Task: estimate the HSE06 result for Sc3InO6 [R-3].
Answer: net spin moment 0.00 μB per atom

Q: What does QSGW give for β-SnSe [Cmcm]?
A: The calculated VBM–CBM gap is 0.80 eV.
When SnSe (orthorhombic distorted rocksalt) is measured, the band gap is 0.9 eV.

Task: estimate the r2SCAN+rVV10 result for hexagonal CoO(OH) [P6_3mc] (spin-restricted).
Answer: calculated VBM–CBM gap 1.70 eV

Q: What does r2SCAN give for the point defect H_i in triclinic Na6Ba3Zr26N39 [P1]?
A: The H binding energy (one added atom) is 1.82 eV, the relaxation volume Ω_rel of an interstitial hydrogen atom is -0.9 Å³ and the change in total magnetic moment of the cell on adding one H atom is 0.00 μB.

Q: What does r2SCAN give for the (110) surface of VPt8 [I4/mmm]?
A: The work function is 5.44 eV.

Task: estimate the r2SCAN result for orthorhombic Zr16TlPbC8Te6 [Amm2].
Answer: G 87 GPa and Young's modulus 214 GPa

Q: What does HSE06 give for orthorhombic MgInO(PO4) [Pnma]?
A: The calculated VBM–CBM gap is 5.26 eV.

Q: What does r2SCAN+rVV10 give for orthorhombic SiSe2 [Ibam]?
A: The theoretical density is 3.67 g/cm^3, the formation energy ΔEcp relative to the most competing phases is 14 meV per atom and the atomization energy per atom is 3.89 eV atom⁻¹.
Measurements on it find a density of 3.65 g/cm³. Measurements on SiSe2 (phase not stated) find a cohesive energy of 3.61 eV per atom (heats of formation).

Task: estimate the r2SCAN result for the cubic Li4Ir7As6 (111) surface [Im-3m].
Answer: surface energy γ 1.48 J/m²

Task: estimate the r2SCAN result for orthorhombic SrIr2BeB [Fdd2].
Answer: theoretical density 10.13 g/cm^3, formation energy ΔEcp relative to the most competing phases 20 meV per atom, atomization energy per atom 5.81 eV atom⁻¹ and DOS at EF 0.28 per eV per atom

Task: estimate the r2SCAN+U+rVV10 result for triclinic Co16MoO4(TeO6)4(TeO3)3 [P1].
Answer: Young's modulus 77 GPa

Q: What does HSE06 give for monoclinic SnWO4 [C2/c]?
A: The calculated VBM–CBM gap is 3.42 eV.
In the lab, SnWO4 (β (cubic), P213) shows a band gap of 2.7 eV (direct, approximate).

Task: estimate the PBEsol result for the orthorhombic LuTi2N2 (103) surface [Immm].
Answer: work function 3.13 eV

Q: What does r2SCAN give for the trigonal Hf2Zr6N (01-11) surface [P-3m1]?
A: The work function is 3.71 eV.

Q: What does r2SCAN+rVV10 give for orthorhombic Rb2K4Mg3Si3Te6Se6 [Cmm2]?
A: The atomic volume is 29.9 A^3/atom.

Task: estimate the r2SCAN result for the point defect He_i in tetragonal Hf4Zr2SiN8 [I4/mmm].
Answer: He binding energy (one added atom) -0.57 eV, relaxation volume Ω_rel of an interstitial helium atom 1.0 Å³ and change in total magnetic moment of the cell on adding one He atom 0.00 μB

Q: What does r2SCAN give for hexagonal Y3GaN2 [P6_3/mmc]?
A: The bulk elastic modulus is 113 GPa.

Q: What does r2SCAN give for cubic ScCo3B [Pm-3m]?
A: The theoretical density is 6.77 g/cm^3, the formation energy ΔEcp relative to the most competing phases is 97 meV per atom, the atomization energy per atom is 5.15 eV atom⁻¹ and the DOS at EF is 0.31 per eV per atom.

Task: estimate the r2SCAN result for TaReO6 [P21].
Answer: G 58 GPa and Young's modulus 115 GPa

Task: estimate the r2SCAN result for trigonal ScInTeO6 [P321].
Answer: theoretical density 5.84 g/cm^3, formation energy ΔEcp relative to the most competing phases -2 meV per atom and atomization energy per atom 5.00 eV atom⁻¹

Q: What does r2SCAN give for the monoclinic ordered Sn0.1Si0.9 (11-3) surface [P2/c]?
A: The surface energy γ is 1.42 J/m².

Task: estimate the r2SCAN, against HSE06's band edges result for the point defect Li_i in rhombohedral LaBiMgTiO6 [R3].
Answer: donor ionization energy 0.73 eV and distance of the deepest charge transition level from the closer band edge 0.73 eV

Q: What does PBEsol give for monoclinic Ti2Te3 [Cm]?
A: The atomic volume is 23.8 A^3/atom.

Task: estimate the PBEsol result for the hexagonal Cu6Ga2Al (30-32) surface [P-62m].
Answer: surface energy γ 1.32 J/m²

Task: estimate the HSE06 result for tetragonal LuUO4 [I4_1/amd].
Answer: atomic volume 12.3 A^3/atom

Q: What does r2SCAN give for the cubic Ca2HgGa (331) surface [Fm-3m]?
A: The molecular NH3 adsorption energy (DFT, r2SCAN) is -0.84 eV.

Task: estimate the r2SCAN result for monoclinic YHfF7 [P2_1].
Answer: theoretical density 4.81 g/cm^3, formation energy ΔEcp relative to the most competing phases 14 meV per atom and atomization energy per atom 6.09 eV atom⁻¹

Q: What does r2SCAN give for the (100) surface of Ru3Al2Si [Cmmm]?
A: The work function is 4.76 eV.

Task: estimate the r2SCAN result for monoclinic GaTe [C2/m].
Answer: net spin moment 0.00 μB per atom

Task: estimate the r2SCAN+rVV10 result for SmYO2Br2 [Pmma].
Answer: energy gain upon hole self-trapping 0.22 eV and hole polaron level above the VBM 1.34 eV

Task: estimate the r2SCAN+rVV10 result for ZnIn2SnN4 [Pc].
Answer: bulk elastic modulus 149 GPa

Q: What does r2SCAN give for the tetragonal Li2GaRhTi2O8 (100) surface [P4_32_12] (remark: with the H2O split)?
A: The ΔE_ads(H2O) at a metal/metalloid cation site is -1.22 eV and the ΔΔE_ads(H2O − NH3) at a metal/metalloid ion site is 0.44 eV.